Calculated properties

| Crystal | Space group | Case | Functional | Remark | ¹³⁹La isotropic hyperfine coupling constant [MHz] | Lanthanum-139 axial hyperfine parameter b (with A∥ = a + 2b) [MHz] |
|---|---|---|---|---|---|---|
| hexagonal La2O3 | P-3m1 | Ge on La's site next to Ge on La's site, charge +1, spin 1/2, about C1 symmetry, nucleus: La with 7 O at 2.31 to 3.03 Å, 4.89 Å from the atom with the most spin | HSE | this charge is never the stable one; the isotropic part lacks core polarization | 13.0 | 2.37 |